First-principles data

the reaction Ru(cymene)(chd)* → Ru(cyclo[C(C(CH3)2)CHCHC(CH3)CHCH])(chd)* + H* on Ru(10-11) (chd: 1,3-cyclohexadiene, cymene: p-cymene) was studied in RPBE//rev-vdW-DF2 (remark: the reactant is unbound in this method, so this means little), where its reaction barrier measured from the adsorbed reactant equals 0.53 eV.

Within optB88-vdW//rev-vdW-DF2, the reaction HCN* → CN* + H* on Al/Co-terminated CoAl(110) (remark: the same calculation in rev-vdW-DF2 missed its lab check) is found to have a reaction barrier measured from the adsorbed reactant of 1.01 eV and an E_TS relative to the gas-phase reactant of -1.16 eV.

the reaction Al(acac)(CH3)* → Al(acac)* + CH3* on Mo(321) (acac: acetylacetonate) was studied in rev-vdW-DF2 (remark: this method missed its lab check), where its reaction barrier measured from the adsorbed reactant equals 0.20 eV.

CH₃OH* → CH₂OH* + H* on Rh(111) precovered with 9.9 CO/nm² (1.01 nm² cell) was studied in optB88-vdW//rev-vdW-DF2 (remark: the same calculation in rev-vdW-DF2 missed its lab check on clean surfaces' barriers; the barrier may be too high, as the path starts above the reactants' lowest state), where its reaction barrier measured from the adsorbed reactant equals 0.98 eV, its reverse E_a relative to isolated adsorbed products equals 0.39 eV and its E_TS(covered) − E_TS(clean), both relative to the gas phase equals 0.11 eV.

Within r2SCAN+rVV10//rev-vdW-DF2, Al(C₂H₅)* → Al* + C₂H₅* on the Al/Rh-terminated RhAl(110) surface (remark: the same calculation in rev-vdW-DF2 missed its lab check) is found to have a reaction barrier measured from the adsorbed reactant of 1.44 eV.

the reaction CH3CH2CH3* → CH3CH2CH2* + H* on Ir(211) was studied in RPBE//rev-vdW-DF2 (remark: the reactant is unbound in this method, so this means little), where its reaction barrier measured from the adsorbed reactant equals 0.44 eV.

Within rev-vdW-DF2, *CH₃O → *HCHO + *H on the Al/Ni-terminated NiAl(110) facet (remark: this method missed its lab check) is found to have a reaction barrier measured from the adsorbed reactant of 1.23 eV.

Within r2SCAN+rVV10//rev-vdW-DF2, the reaction NH2* → NH* + H* on Si-terminated hexagonal MoSi2(10-11) (remark: the same calculation in rev-vdW-DF2 missed its lab check) is found to have a reaction barrier measured from the adsorbed reactant of 1.52 eV.

WOF(a) → WF(a) + O(a) on the Si-terminated (112) face of the tetragonal polymorph of WSi₂ was studied in r2SCAN+rVV10//rev-vdW-DF2 (remark: the same calculation in rev-vdW-DF2 missed its lab check), where its reaction barrier measured from the adsorbed reactant equals 1.40 eV.

the reaction Mo(N(CH3)2)4(NH)* → Mo(HN(CH3)2)(N(CH3)2)3N* on Mo/N-terminated β-Mo2N(001) was studied in RPBE//rev-vdW-DF2, where its reaction barrier measured from the adsorbed reactant equals 1.58 eV.

the reaction SiH2OCH(CH2N(CH3)2)(CH3)* → dmap* + SiH2* on Ni/Si-terminated NiSi(010) (axes b < a < c) (dmap: 1-dimethylamino-2-propoxide) was studied in r2SCAN+rVV10//rev-vdW-DF2 (remark: the same calculation in rev-vdW-DF2 missed its lab check), where its reaction barrier measured from the adsorbed reactant equals 0.06 eV.

Cl transfer from adsorbed SiBrCl₂ to the Si/Ti-terminated C54-TiSi₂(131) surface (unit cell with a < b < c) to give SiBrCl* and Cl* was studied in r2SCAN+rVV10//rev-vdW-DF2 (remark: the same calculation in rev-vdW-DF2 missed its lab check), where its reaction barrier measured from the adsorbed reactant equals 0.22 eV.

Within r2SCAN+rVV10//rev-vdW-DF2, the reaction CH3NH2* → CH2NH2* + H* on Ni(111) (remark: the same calculation in rev-vdW-DF2 missed its lab check) is found to have a reaction barrier measured from the adsorbed reactant of 0.91 eV and an E_TS relative to the gas-phase reactant of -0.33 eV.

Within RPBE//rev-vdW-DF2, the reaction SiHF3* → SiHF2* + F* on Si-terminated MnP-type RhSi(011) (axes b < a < c) (remark: only an estimate, as no saddle converged; the reactant is unbound in this method, so this means little) is found to have a reaction barrier measured from the adsorbed reactant of 0.21 eV.

Within optB88-vdW//rev-vdW-DF2, *CH₂NH → *CH₂N + *H on the Al/Sc-terminated Al₃Sc(111) facet (remark: the same calculation in rev-vdW-DF2 missed its lab check) is found to have a reaction barrier measured from the adsorbed reactant of 1.39 eV and an E_TS relative to the gas-phase reactant of -0.73 eV.

the reaction C2H5* → CH3* + CH2* on Al-terminated Al3Ta(110) was studied in r2SCAN+rVV10//rev-vdW-DF2 (remark: the same calculation in rev-vdW-DF2 missed its lab check), where its reaction barrier measured from the adsorbed reactant equals 2.07 eV.

Within r2SCAN+rVV10//rev-vdW-DF2, the reaction MoOBr4* → MoBr4* + O* on Si-terminated Mo3Si(110) (remark: the same calculation in rev-vdW-DF2 missed its lab check) is found to have a reaction barrier measured from the adsorbed reactant of 0.47 eV and an E_TS relative to the gas-phase reactant of -3.53 eV.

the surface reaction CH₃C_ads → CH₃_ads + C_ads at the Al-terminated (100) surface of RuAl was studied in optB88-vdW//rev-vdW-DF2 (remark: the same calculation in rev-vdW-DF2 missed its lab check), where its reaction barrier measured from the adsorbed reactant equals 1.25 eV.

Within rev-vdW-DF2, Si₃H₈* -> SiH₃SiH₂SiH₂* + H* on δ-Ni₂Si(100) with Ni termination, in the b < a < c setting (remark: this method missed its lab check; an adsorbate has partly split; the barrier may be too low, as DFT didn't follow the whole path; it probably has a faster way to split) is found to have a reaction barrier measured from the adsorbed reactant of 0.02 eV.